MgNiF₄ in Cmmm, orthorhombic; MACE-MPA-0 (machine-learned potential); shear modulus (Hill average): 49.01 GPa; Young's modulus (Hill average): 126.8 GPa
stishovite (SiO2) in P42/mnm, (110) surface, 9.0 Å film; DFT (PBE); electron affinity: 4.2 eV [measured: SiO2 (amorphous): electron affinity = 0.9 eV (298 K)]